{"formula": "pristine Mo(110)", "case": "N atom (bonded to 2 C and Si, and to Mo of the surface; one of 2 alike) of intact adsorbed SiH2(NEt2)2, coverage 0.65 per nm²", "xc": "r2SCAN ΔSCF on r2SCAN+rVV10 geometries", "remark": "its lab check passed, but had no case like this; at best metastable, as a reacted form is lower", "EB(N 1s) (EF = 0, calibrated to one experimental line) [eV]": 398.78}
{"formula": "4H-SiC(0001), with one OH on each top Si atom", "case": "N atom (in C6H18N3Ti; bonded to 2 C and Ti; one of 3 alike) of the adsorbed product of the step O-H* + Ti(NMe2)4 → O-Ti(NMe2)3* + HNMe2, coverage 1.02 per nm²", "xc": "r2SCAN ΔSCF on r2SCAN+rVV10 geometries", "remark": "its lab check passed, but had no case like this; an idealized termination; the product may have lower forms", "BE(N 1s) relative to E_vac of the surface prior to adsorption (single-line experimental calibration) [eV]": 402.80}
{"formula": "adsorbate-free cubic-phase TaN(100) with structural distortion", "case": "N atom (bonded to 2 C and Si) of intact adsorbed SiH3(NiPr2), coverage 0.65 per nm²", "xc": "PBEsol ΔSCF on r2SCAN+rVV10 geometries", "remark": "its lab check passed, but had no case like this; the thin slab distorts; the surface is metastable, as it has a lower form; the slab is probably too thin, so it may be 0.4 eV off; at best metastable, as a reacted form is lower; the hole is probably overscreened in this small cell", "EB(N 1s) (EF = 0, calibrated to one experimental line) [eV]": 399.09, "N 1s chemical shift referenced to the substrate's own N 1s line [eV]": 0.45}
{"formula": "GaN(10-10), with one OH on each top Ga and one H on each top N", "case": "N atom (in C8H25HfN4; bonded to H, 2 C and Hf) of reacted Hf(NMe2)4 (split into C6H18HfN3 (on O) and C2H7N (with H from the slab, with no bond to the surface)), coverage 1.01 per nm²", "xc": "HSE06 ΔSCF on r2SCAN+rVV10 geometries", "remark": "its lab check passed, but had no case like this; other products may be lower", "BE(N 1s) relative to E_vac of the surface prior to adsorption (single-line experimental calibration) [eV]": 404.56, "N 1s chemical shift referenced to the substrate's own N 1s line [eV]": 2.24}
{"formula": "silicon (100) surface (2×1) whose dimers each carry one hydrogen atom and one OH group, with all the groups on the same side of the row", "case": "N atom (in C12H31MoN4; bonded to 2 C and Mo; accepting an H bond from O) of reacted Mo(NtBu)2(NMe2)2 (turned into C12H31MoN4 (with H from the slab, on O)), coverage 0.42 per nm²", "xc": "PBEsol ΔSCF on r2SCAN+rVV10 geometries", "remark": "its lab check passed, but had no case like this; the surface is metastable, as it has a lower form; other products may be lower", "BE(N 1s) relative to E_vac of the surface prior to adsorption (single-line experimental calibration) [eV]": 402.49}
{"formula": "β-Si3N4 (0001) surface without adsorbates", "case": "surface N atom (bonded to 2 Si, and to Sn of the adsorbate; 0.1 Å below the adsorbate-free surface's top heavy atom) beside intact adsorbed Sn(NMe2)4, coverage 0.67 per nm²", "xc": "r2SCAN ΔSCF on r2SCAN+rVV10 geometries", "remark": "its lab check passed, but had no case like this; the surface is metastable, as it has a lower form", "BE(N 1s) relative to E_vac of the surface prior to adsorption (single-line experimental calibration) [eV]": 402.87, "N 1s chemical shift referenced to the substrate's own N 1s line [eV]": 0.23, "initial-state N 1s chemical shift referenced to the substrate signal [eV]": 0.71, "final-state (screening) contribution to the N 1s binding energy shift from the substrate line [eV]": -0.48}
{"formula": "W(110)-(2×1) with 0.5 ML of O in threefold hollow sites", "case": "N atom (in C6H14N; bonded to 2 C, and to 2 W of the surface) of the adsorbed product of the step SiH3(NiPr2) → SiH3* + NiPr2*, coverage 0.88 per nm²", "xc": "PBEsol ΔSCF on r2SCAN+rVV10 geometries", "remark": "its lab check passed, but had no case like this; the product may have lower forms", "EB(N 1s) (EF = 0, calibrated to one experimental line) [eV]": 398.18}
{"formula": "bare AlN(10-10)", "case": "surface N atom (bonded to 4 Al; 0.1 Å below the adsorbate-free surface's top heavy atom) beside intact adsorbed W(CO)6, coverage 1.08 per nm²", "xc": "PBEsol ΔSCF on r2SCAN+rVV10 geometries", "remark": "its lab check passed, but had no case like this; at best metastable, as a reacted form is lower; a bond of the surface opens", "BE(N 1s) relative to E_vac of the surface prior to adsorption (single-line experimental calibration) [eV]": 401.32, "N 1s chemical shift referenced to the substrate's own N 1s line [eV]": -0.03}
{"formula": "bare Co(0001)", "case": "N atom (bonded to 3 H, and to Co of the surface) of intact adsorbed NH3, coverage 1.19 per nm²", "xc": "RPBE ΔSCF on r2SCAN+rVV10 geometries", "EB(N 1s) (EF = 0, calibrated to one experimental line) [eV]": 399.98}
{"formula": "amorphous HfO2 sandwiched between TaN(001) electrodes with 4.8 additional O atoms/nm²", "case": "N atom (bonded to 5 Ta at 2.10 to 2.23 Å; 3.1 Å from the defect's centre; in the electrode's outer plane) at Si on Hf's site (3.0 Å into the amorphous HfO2 from the electrode's outer plane) in a stack", "xc": "PBEsol ΔSCF on r2SCAN geometries", "remark": "atoms' shifts narrowly missed their lab check; one small model of the interface; the stack has a lower, rebuilt form; includes a wider rearrangement of the stack", "N 1s core-electron binding energy (CEBE) from the Fermi level, with one-line calibration to experiment [eV]": 397.95, "N 1s core-level shift (CLS) referenced to the mean binding energy within the electrode in the absence of the defect [eV]": -0.35, "initial-state contribution to the N 1s core-level shift relative to the mean line position inside the electrode without the defect [eV]": -0.28, "final-state shift ΔE_final(N 1s) from the defect-free electrode-interior average [eV]": -0.07}
{"formula": "bare Rh(111)", "case": "N atom (in NH; bonded to H, and to 3 Rh of the surface) of the adsorbed product of the step NH2* → NH* + H* (earlier: NH2 is adsorbed alone), coverage 1.01 per nm²", "xc": "PBEsol ΔSCF on r2SCAN+rVV10 geometries", "remark": "the product may have lower forms", "EB(N 1s) (EF = 0, calibrated to one experimental line) [eV]": 397.86}
{"formula": "hydroxylated (001) surface of monoclinic ZrO2 with 7.5 bridging OH groups per nm²", "case": "N atom (in C9H17N2Zr; bonded to 2 C and Zr) of the adsorbed product of the step O-H* + ZrCp(NMe2)3 → O-Zr(C5H5)(NMe2)2* + HNMe2, coverage 0.93 per nm²", "xc": "r2SCAN ΔSCF on r2SCAN+rVV10 geometries", "remark": "its lab check passed, but had no case like this; the product may have lower forms", "BE(N 1s) relative to E_vac of the surface prior to adsorption (single-line experimental calibration) [eV]": 402.24}
{"formula": "amorphous HfO2 with 6.7 F per nm²", "case": "N atom (bonded to N and O) of intact adsorbed N2O, coverage 0.84 per nm²", "xc": "HSE06 ΔSCF on r2SCAN+rVV10 geometries", "remark": "its lab check passed, but had no case like this; one small patch, and a learned potential made the glass; the surface is metastable, as it has a lower form; less sure, as electrons probably drifted into a level that the hole pulls down", "BE(N 1s) relative to E_vac of the surface prior to adsorption (single-line experimental calibration) [eV]": 412.36}
{"formula": "bare Ge(100), with buckled dimers (p(2×2))", "case": "N atom (in C8H24N4Ta; bonded to 2 C and Ta; N-C 1.45 to 1.46 Å, N-Ta 1.97 Å) of reacted Ta(NMe2)5 (split into C8H24N4Ta (on Ge) and C2H6N (on Ge)), coverage 0.78 per nm²", "xc": "HSE06 ΔSCF on r2SCAN+rVV10 geometries", "remark": "its lab check passed, but had no case like this; other products may be lower", "BE(N 1s) relative to E_vac of the surface prior to adsorption (single-line experimental calibration) [eV]": 403.63}
{"formula": "amorphous Al2O3 sandwiched between TiN(001) electrodes with 5.2 additional O atoms/nm²", "case": "N atom (bonded to 5 Ti at 2.04 to 2.20 Å; 2.3 Å from the defect's centre; in the electrode's outer plane) at Si on Al's site (2.2 Å into the amorphous Al2O3 from the electrode's outer plane) in a stack", "xc": "PBEsol ΔSCF on r2SCAN geometries", "remark": "atoms' shifts narrowly missed their lab check; one small model of the interface; the stack has a lower, rebuilt form", "N 1s core-electron binding energy (CEBE) from the Fermi level, with one-line calibration to experiment [eV]": 396.74, "N 1s core-level shift (CLS) referenced to the mean binding energy within the electrode in the absence of the defect [eV]": -0.76, "initial-state contribution to the N 1s core-level shift relative to the mean line position inside the electrode without the defect [eV]": -0.68, "final-state shift ΔE_final(N 1s) from the defect-free electrode-interior average [eV]": -0.08}
{"formula": "clean TiN(100)", "case": "surface N atom (bonded to 5 Ti, and to Si of the adsorbate; 0.3 Å above the adsorbate-free surface's top heavy atom) beside intact adsorbed Si(OEt)4, coverage 0.86 per nm²", "xc": "RPBE ΔSCF on r2SCAN+rVV10 geometries", "remark": "its lab check passed, but had no case like this; the hole is probably overscreened in this small cell", "EB(N 1s) (EF = 0, calibrated to one experimental line) [eV]": 397.20, "N 1s chemical shift referenced to the substrate's own N 1s line [eV]": -0.02}